Simulation summary

PBEsol run on monoclinic Sc3BN4 [Pm, monoclinic] finished: E_form = -1.40 eV/atom